Calculated properties

Mg3SbAs in R-3 was studied in r2SCAN with independent particles and r2SCAN's gap, where its high-frequency dielectric constant ε∞ in the independent-particle approximation equals 9.61 and its spread in the absorption edge across light polarizations equals 0.20 eV.
Within r²SCAN, La3Ru2CuI in R3m is found to have a formation enthalpy of -0.52 eV/atom.
Within r²SCAN, Bi(C2O4)F in C2/m is found to have a calculated bandgap energy of 3.38 eV.
Within r²SCAN, AgPO3 in P21/c is found to have a mass density of 4.13 g/cm3, an energy relative to the most stable decomposition products of 41 meV/atom and a cohesive energy of 4.62 eV/atom.